Computed values

We ran r2SCAN on the 119Sn Mössbauer spectrum of HfCoRhSn (space group F-43m) and found that its isomer shift (IS) at the Sn site relative to CaSnO₃ or SnO₂ is 1.18 mm/s and its quadrupolar splitting for Sn is 0.00 mm/s.
When recoil-free γ-ray resonance absorption by tin-119 in SnIn₂MnCl₆ (space group R3̄) is calculated with r2SCAN+rVV10, the isomer shift (IS) at the Sn site relative to CaSnO₃ or SnO₂ is 4.34 mm/s, the quadrupolar splitting for Sn is -0.30 mm/s, the tin electric field gradient (V_zz) is 3.65 ×10²¹ V/m² and the Sn-site field-gradient asymmetry parameter is 0.05.
We ran r2SCAN on recoil-free γ-ray resonance absorption by tin-119 in Sn₄CrMg (space group I4/mcm) and found that its isomer shift (IS) at the Sn site relative to CaSnO₃ or SnO₂ is 2.39 mm/s, its quadrupolar splitting for Sn is 0.98 mm/s, its tin electric field gradient (V_zz) is -11.8 ×10²¹ V/m² and its Sn-site field-gradient asymmetry parameter is 0.22.
When recoil-free γ-ray resonance absorption by tin-119 in Sn₃Pd₂CoMg₃ (space group P6̄2m) is calculated with r2SCAN, the isomer shift (IS) at the Sn site relative to CaSnO₃ or SnO₂ is 1.88 mm/s, the quadrupolar splitting for Sn is -0.88 mm/s, the tin electric field gradient (V_zz) is 10.1 ×10²¹ V/m² and the Sn-site field-gradient asymmetry parameter is 0.53.